DFT results

Calculations on an O atom (bonded to 4 Hf at 2.11 to 2.53 Å; 4.5 Å from the defect's centre; 3.4 Å into the amorphous HfO2 from the interface) at an O vacancy (charge +2; 4.1 Å into the amorphous HfO2 from the interface) in a stack of amorphous HfO2 on amorphous Al2O3 with HSE06 ΔSCF (remark: atoms' shifts narrowly missed their lab check; one small model of the interface) yield a core-level O 1s binding-energy shift (relative to the mean line inside the amorphous HfO2 without the defect) of 0.02 eV.
With transition-state theory on r²SCAN+rVV10, we obtain for the reaction Hf(NMe2)4 → Hf(NMe2)3* + NMe2* (Hf(NMe2)4 = tetrakis(dimethylamido)hafnium) at a full inhibitor layer of 1,3-dimethylimidazol-2-ylidene (bound by IMe → C5H7N2* + ½ H2; 3.8 per nm²) on bare Ru(0001) (1.57 nm² cell, gas at 10 Pa) (remark: not checked against measurements; from a constrained structure, not a true saddle; the final products' energy is unknown; with estimated vibrations) a log10 of the net rate per site in s⁻¹, ignoring competing reactions (150 °C) of -83.4, a log10 of the net rate per site in s⁻¹, ignoring competing reactions (250 °C) of -68.8 and a log10 of the net rate per site in s⁻¹, ignoring competing reactions (350 °C) of -58.8.